PmSnSbO$_6$ (P$\bar{3}$1c, #163) was studied in r²SCAN, where its formation enthalpy equals -2.33 eV per atom.